Calculated properties

compound  symmetry  method  MAE per unit volume [MJ/m³]  magnetocrystalline energy [meV per magnetic atom]
Ge2Mn2Sc  I4/mmm  r2SCAN+SOC  0.20  0.051